| Compound | Space group | System | Theory | Result |
|---|---|---|---|---|
| tungsten(IV) oxide (WO₂) | P6₃/mmc | temperature: 300 | Boltzmann equation in r²SCAN+D4 | mean lattice thermal conductivity in r2SCAN with dispersion forces at 300 K 176.3 W/(m K); lattice thermal conductivity in its worst direction at 300 K by the Boltzmann equation in r2SCAN 2.68 W/(m K); ratio of the best direction's lattice thermal conductivity to the worst's at 300 K by the Boltzmann equation in r2SCAN 98.11; mean width of the phonons, as a share of their frequency, at 300 K by the Boltzmann equation in r2SCAN 0.35 %; share of the lattice thermal conductivity that is tunnelling between modes at 300 K by the Boltzmann equation in r2SCAN 0.01 % |
| Ba₃P | P6₃/mcm | (21-30) face | r²SCAN+rVV10 | surface energy 0.29 J/m² |